MnNi₇ [Fm3̄m, cubic], double counting: fixed, kelvin: 600 / r²SCAN+DMFT at 600 K with a fixed double counting / magnetic ions' share of the states at the poorer edge of the gap by DMFT, taken as 0 if there is no gap or a wide band sets it 0.00 %
ScMn2B2 [I4/mmm], double counting: fixed, kelvin: 600 / r²SCAN+DMFT at 600 K with a fixed double counting / magnetic ions' share of the states at the poorer edge of the gap by DMFT, taken as 0 if there is no gap or a wide band sets it 0.00 %
Fe₅B₃ [I4/mcm, tetragonal], u: 6.6, double counting: fixed, kelvin: 300 / r²SCAN+DMFT at 300 K with U = 6.6 eV and a fixed double counting / magnetic ions' share of the states at the poorer edge of the gap by DMFT, taken as 0 if there is no gap or a wide band sets it 0.00 %
FeCo₄Ga [C2/m, monoclinic], double counting: fixed, kelvin: 600 / r²SCAN+DMFT at 600 K with a fixed double counting / magnetic ions' share of the states at the poorer edge of the gap by DMFT, taken as 0 if there is no gap or a wide band sets it 0.00 %
ThMn2Si2 [I4/mmm], double counting: fixed, kelvin: 600 / r²SCAN+DMFT at 600 K with a fixed double counting / magnetic ions' share of the states at the poorer edge of the gap by DMFT, taken as 0 if there is no gap or a wide band sets it 0.00 %
perovskite ErVO₃, double counting: following, kelvin: 600 / r²SCAN+DMFT at 600 K (remark: 4f levels left out) / magnetic ions' share of the states at the poorer edge of the gap by DMFT, taken as 0 if there is no gap or a wide band sets it 83 %
Fe2Al2Se5 [P-3m1], double counting: following, kelvin: 600 / PBEsol+DMFT at 600 K / magnetic ions' share of the states at the poorer edge of the gap by DMFT, taken as 0 if there is no gap or a wide band sets it 5 %
FeWN₂ [P6₃/mmc, hexagonal], u: 4.0, double counting: following, bands: pbesol, kelvin: 600 / PBEsol+DMFT at 600 K with U = 4 eV / magnetic ions' share of the states at the poorer edge of the gap by DMFT, taken as 0 if there is no gap or a wide band sets it 0.00 %
MnFe2Sn3 [Cmmm], double counting: fixed, kelvin: 600 / r²SCAN+DMFT at 600 K with a fixed double counting / magnetic ions' share of the states at the poorer edge of the gap by DMFT, taken as 0 if there is no gap or a wide band sets it 0.00 %
C14 NbMn₂, double counting: fixed, kelvin: 300 / r²SCAN+DMFT at 300 K with a fixed double counting / magnetic ions' share of the states at the poorer edge of the gap by DMFT, taken as 0 if there is no gap or a wide band sets it 0.00 %
Y₂Ru₂O₇ pyrochlore, u: 7.0, double counting: following, kelvin: 600 / PBEsol+DMFT at 600 K with U = 7 eV / magnetic ions' share of the states at the poorer edge of the gap by DMFT, taken as 0 if there is no gap or a wide band sets it 0.00 %
Fe₂IrGa [F4̄3m, cubic], double counting: fixed, kelvin: 600 / r²SCAN+DMFT at 600 K with a fixed double counting / magnetic ions' share of the states at the poorer edge of the gap by DMFT, taken as 0 if there is no gap or a wide band sets it 0.00 %
Sc₄Co₃Ru [P4/mmm, tetragonal], double counting: fixed, kelvin: 600 / r²SCAN+DMFT at 600 K with a fixed double counting / magnetic ions' share of the states at the poorer edge of the gap by DMFT, taken as 0 if there is no gap or a wide band sets it 0.00 %
MnCo₁₀B₃ [Fm3̄m, cubic], double counting: fixed, kelvin: 600 / r²SCAN+DMFT at 600 K with a fixed double counting / magnetic ions' share of the states at the poorer edge of the gap by DMFT, taken as 0 if there is no gap or a wide band sets it 0.00 %
Ruddlesden–Popper Sr₄V₃O₁₀, u: 5.8, double counting: fixed, kelvin: 300 / r²SCAN+DMFT at 300 K with U = 5.8 eV and a fixed double counting / magnetic ions' share of the states at the poorer edge of the gap by DMFT, taken as 0 if there is no gap or a wide band sets it 0.00 %
CaFe4B4 [P42/n], double counting: fixed, kelvin: 600 / r²SCAN+DMFT at 600 K with a fixed double counting / magnetic ions' share of the states at the poorer edge of the gap by DMFT, taken as 0 if there is no gap or a wide band sets it 0.00 %
HfFeGe [P6̄2m, hexagonal], double counting: fixed, kelvin: 600 / r²SCAN+DMFT at 600 K with a fixed double counting / magnetic ions' share of the states at the poorer edge of the gap by DMFT, taken as 0 if there is no gap or a wide band sets it 0.00 %
MnCoAs [Pnma, orthorhombic], double counting: fixed, kelvin: 600 / r²SCAN+DMFT at 600 K with a fixed double counting / magnetic ions' share of the states at the poorer edge of the gap by DMFT, taken as 0 if there is no gap or a wide band sets it 0.00 %
antiperovskite Fe₃NiN, double counting: fixed, kelvin: 600 / r²SCAN+DMFT at 600 K with a fixed double counting / magnetic ions' share of the states at the poorer edge of the gap by DMFT, taken as 0 if there is no gap or a wide band sets it 0.00 %
CaCoAsH [P4/nmm], double counting: fixed, kelvin: 600 / r²SCAN+DMFT at 600 K with a fixed double counting / magnetic ions' share of the states at the poorer edge of the gap by DMFT, taken as 0 if there is no gap or a wide band sets it 0.00 %
FeAl₅ [I4/mcm, tetragonal], double counting: fixed, kelvin: 600 / r²SCAN+DMFT at 600 K with a fixed double counting / magnetic ions' share of the states at the poorer edge of the gap by DMFT, taken as 0 if there is no gap or a wide band sets it 0.00 %
Fe₃CrV₄O₁₆ [C2, monoclinic], double counting: following, kelvin: 600 / PBEsol+DMFT at 600 K / magnetic ions' share of the states at the poorer edge of the gap by DMFT, taken as 0 if there is no gap or a wide band sets it 1 %
Al₂VO₅ [Cmcm, orthorhombic], double counting: following, bands: pbesol, kelvin: 600 / PBEsol+DMFT at 600 K / magnetic ions' share of the states at the poorer edge of the gap by DMFT, taken as 0 if there is no gap or a wide band sets it 82 %
Fe₁₄InSi [P4/mmm, tetragonal], double counting: fixed, kelvin: 600 / r²SCAN+DMFT at 600 K with a fixed double counting / magnetic ions' share of the states at the poorer edge of the gap by DMFT, taken as 0 if there is no gap or a wide band sets it 0.00 %
MnNiAl₂ [P4/mmm, tetragonal], double counting: fixed, kelvin: 600 / r²SCAN+DMFT at 600 K with a fixed double counting / magnetic ions' share of the states at the poorer edge of the gap by DMFT, taken as 0 if there is no gap or a wide band sets it 0.00 %
Heusler Co₂MnSb, double counting: fixed, kelvin: 600 / r²SCAN+DMFT at 600 K with a fixed double counting / magnetic ions' share of the states at the poorer edge of the gap by DMFT, taken as 0 if there is no gap or a wide band sets it 0.00 %
LaCoNi₄ [Cmmm, orthorhombic], double counting: fixed, kelvin: 600 / r²SCAN+DMFT at 600 K with a fixed double counting / magnetic ions' share of the states at the poorer edge of the gap by DMFT, taken as 0 if there is no gap or a wide band sets it 0.00 %
FeCoSi [P3̄m1, trigonal], double counting: fixed, kelvin: 600 / r²SCAN+DMFT at 600 K with a fixed double counting / magnetic ions' share of the states at the poorer edge of the gap by DMFT, taken as 0 if there is no gap or a wide band sets it 0.00 %